First-principles data

formula; symmetry; case; method; remark; result
SrPb3; Pm-3m, cubic; -2% biaxial strain in the (001) plane; PBEsol; doubtful; "density of states within about 0.2 eV of the Fermi energy 0.418 states/eV per atom; average Fermi velocity 4.902 10⁵ m/s; strain-induced change in total energy 4.498 meV per atom"
WCo; P-6m2, hexagonal; -; PBEsol; -; "density of states within about 0.2 eV of the Fermi energy 1.009 states/eV per atom; average Fermi velocity 3.497 10⁵ m/s; spin polarization P close to the Fermi level -14.53 %; max. atomic spin moment ms 0.471 μ_B"